GGA-PBEsol run on WCr3 [Fm-3m], (110) surface, 10.3 Å film finished: density of states within about 0.2 eV of the Fermi level = 0.940 states/eV per atom
r²SCAN run on tetragonal Be4B [P4/nmm] finished: density of states within about 0.2 eV of the Fermi level = 0.083 states/eV per atom
MS0 run on trigonal Cs2TaBr6 [P-3m1], (0001) face, 12.5 Å film finished: density of states within about 0.2 eV of the Fermi level = 1.268 states/eV per atom
r²SCAN run on trigonal MoRhCo2 [P3m1], (11-20) face, 5.3 Å film finished: density of states within about 0.2 eV of the Fermi level = 0.925 states/eV per atom, spin polarisation near the Fermi level = -28.63 %, largest spin moment on one atom = 2.156 μB
GGA-PBEsol run on orthorhombic WGe2 [Pnma], (001) face, 17.1 Å film finished: density of states within about 0.2 eV of the Fermi level = 0.296 states/eV per atom
r2SCAN+rVV10+SOC run on rhombohedral NiTe [R3m], (11-20) face, 10.3 Å film finished: density of states within about 0.2 eV of the Fermi level = 0.525 states/eV per atom
r²SCAN run on rhombohedral Sc2Ag2C [R-3m], (11-20) face, 9.7 Å film finished: density of states within about 0.2 eV of the Fermi level = 0.477 states/eV per atom
DFT-LDA run on hexagonal AlTiSiN [P6_3mc] finished: density of states within about 0.2 eV of the Fermi level = 0.594 states/eV per atom
HSE run on RhNi3Si2 [Pmc21], (010) surface, 13.8 Å film finished: density of states within about 0.2 eV of the Fermi level = 0.188 states/eV per atom
GGA-PBEsol run on tetragonal BaZnAlSi2 [I-4m2], (100) face, 4.4 Å film finished: density of states within about 0.2 eV of the Fermi level = 0.756 states/eV per atom
HSE run on trigonal Mg7In2 [P-31m], (11-20) face, 8.3 Å film (remark: doubtful: the cells may differ in a second way, such as a distortion that only some of them made, so their differences needn't come from the stated change) finished: density of states within about 0.2 eV of the Fermi level = 0.282 states/eV per atom
r²SCAN run on monoclinic Ta2W4Mo [Cm], (010) face, 4.5 Å film finished: density of states within about 0.2 eV of the Fermi level = 1.001 states/eV per atom
r2SCAN+rVV10 run on monoclinic FeTi2Si2 [C2/m], (010) face, 3.7 Å film finished: density of states within about 0.2 eV of the Fermi level = 0.828 states/eV per atom
GGA-PBEsol run on trigonal RuRh3Co2 [P3m1], (11-20) face, 7.9 Å film finished: density of states within about 0.2 eV of the Fermi level = 1.480 states/eV per atom, spin polarisation near the Fermi level = -13.81 %, largest spin moment on one atom = 1.947 μB
HSE run on tetragonal NiAu [P4/nmm], (001) face, 6.9 Å film finished: density of states within about 0.2 eV of the Fermi level = 0.277 states/eV per atom, spin polarisation near the Fermi level = -21.50 %, largest spin moment on one atom = 0.833 μB
HSEsol run on TiB [Cmcm], (100) surface, 6.5 Å film finished: density of states within about 0.2 eV of the Fermi level = 0.447 states/eV per atom
GGA-PBEsol run on orthorhombic MoIrAl [Imma], (001) face, 11.2 Å film finished: density of states within about 0.2 eV of the Fermi level = 0.549 states/eV per atom
vdW-DF3-opt1 run on LaPdAg2In4 [R-3m] finished: density of states within about 0.2 eV of the Fermi level = 0.442 states/eV per atom
HSE run on SrCaAuAg, slab cut parallel to the (110) plane, about 8 Å thick, with Cu for the outermost Ag finished: density of states within about 0.2 eV of the Fermi level = 0.554 states/eV per atom
r²SCAN run on monoclinic NbRh [P2_1/m], (010) face, 6.8 Å film finished: density of states within about 0.2 eV of the Fermi level = 1.205 states/eV per atom
r2SCAN+rVV10 run on orthorhombic Ni2Si [Pmmn], (010) face, 5.6 Å film finished: density of states within about 0.2 eV of the Fermi level = 0.644 states/eV per atom
HSE run on monoclinic TaNi4Ga [C2/m], (010) face, 3.9 Å film finished: density of states within about 0.2 eV of the Fermi level = 0.466 states/eV per atom
rev-vdW-DF2 run on Ti2MoAl [P4/mmm] finished: density of states within about 0.2 eV of the Fermi level = 0.680 states/eV per atom, mean Fermi velocity = 3.464 10⁵ m/s
PBEsol+SOC run on hexagonal UHg2 [P6/mmm], (10-10) face, 8.8 Å film finished: density of states within about 0.2 eV of the Fermi level = 1.992 states/eV per atom, largest spin moment on one atom = 2.782 μB, largest orbital moment on one atom, in size = 2.110 μB